Calculated properties

1. NbWO$_{5}$ (C2/c): r²SCAN+U net moment 0.0 μB/atom
2. Rh$_{3}$In$_{5}$SiTe(010) (Fmm2): DFT (PBEsol) work function 4.1 eV
3. Ca4Ga6O13 (I-43m), (310) surface: DFT (r2SCAN) (remark: may be polar) surface energy 1.4 J/m2
4. FeTi$_{6}$GeO$_{16}$ (Pmmn): r²SCAN+U largest atomic moment 3.37 μB, magnetisation 0.00 T, lead of parallel spins over the best other order -12 meV per magnetic atom
5. Sr$_{2}$CaTi$_{3}$Si$_{3}$ (P6$_{3}$/mcm): DFT (r2SCAN) volume 24 Å³/atom
6. MnSn$_{3}$ (P$\bar{1}$): DFT (r2SCAN) energy of formation 0.1 eV/atom
7. LiMg$_{2}$Pt (Fm$\bar{3}$m): DFT (r2SCAN) shear modulus 38 GPa, Young's modulus 97 GPa
8. Ge$_{3}$I$_{4}$Br$_{2}$ (Fdd2), Te replacing I (TeI): the study of a defect (r²SCAN+rVV10, against HSE06's band edges, with one trapped carrier's self-interaction removed) defect's formation energy in mid-gap, under the growth that favours it -0.24 eV
9. CsNaLiAlO3 (Ama2): PBE0 computed least direct gap 5.77 eV, density 3.88 g/cm³
10. HfZrI8 (P-1): the study of doping limits (r²SCAN+rVV10, against HSE06's band edges) p-type doping limit above the valence-band top -0.44 eV, n-type doping limit below the conduction-band bottom -0.65 eV, higher doping limit -0.44 eV
11. Mo3Zn (Pm-3n), (110) surface: DFT (r2SCAN) surface energy 2.8 J/m2
12. Ba$_{8}$O(O$_{2}$)$_{7}$ (C2/m): hybrid DFT (HSE06) computed least direct gap 3.84 eV, density 5.65 g/cm³, energy above competing phases 1 meV/atom
13. Hf$_{24}$In$_{7}$Ga$_{8}$B$_{24}$ (P321): DFT (r2SCAN) net moment 0.0 μB/atom
14. Ra$_{9}$Hg$_{2}$Se$_{9}$ (Cmcm): r²SCAN+rVV10 volume 38 Å³/atom
15. Sr$_{3}$As$_{8}$Te$_{3}$ (Pmn2$_{1}$): r²SCAN+rVV10 density 5.05 g/cm³, energy above competing phases 32 meV/atom, cohesive energy 3.54 eV/atom
16. LiSn$_{2}$O$_{3}$(OH)$_{3}$(010) (Cm): r²SCAN+rVV10 surface energy 1.9 J/m2